Simulation summary

rev-vdW-DF2 predicts that the reaction Rh(chd)* → Rh* + chd* on Rh(211) (chd: 1,3-cyclohexadiene) has a Rh-C distance in the transition state (breaking bond) of 2.50 Å, a magnitude of the transition state's imaginary frequency (rigid slab) of 74 cm-1, a net Bader charge on the adsorbate in the transition state of -0.13 e and a zero-point correction to the forward barrier of -0.03 eV.